- bare Ru(0001) as against amorphous Al$_2$O$_3$ with 7.2 × 10¹⁴ OH/cm², initial uptake of tricarbonyl(trimethylenemethane)ruthenium after the inhibitor butanal (100 Pa; a layer with a one-molecule gap in each cell wherever it stays), precursor pressure of 10 Pa: transition-state theory on r2SCAN+rVV10 (no better than guessing on published processes) (remark: this method missed its lab check on sticking probabilities; first steps on ideal surfaces, not a film's selectivity; one patch of a glass that a learned potential made; the limits are for a further step that takes 1 s or no time; the slab has a lower form; this approach missed its lab check on selectivity; uptake on Al2O3 is rough; uptake on Ru(0001) is rough) lower bound on log10 of the ratio of uptake rates, Ru(0001) to Al$_2$O$_3$, at 150 °C 8.3, lower bound on log10 of the ratio of uptake rates, Ru(0001) to Al$_2$O$_3$, at 250 °C 7.3, lower bound on log10 of the ratio of uptake rates, Ru(0001) to Al$_2$O$_3$, at 350 °C 6.5, upper limit of log10 of the uptake rate on Ru(0001) over that on Al$_2$O$_3$ at 150 °C 10.6, upper limit of log10 of the uptake rate on Ru(0001) over that on Al$_2$O$_3$ at 250 °C 9.2, upper limit of log10 of the uptake rate on Ru(0001) over that on Al$_2$O$_3$ at 350 °C 9.5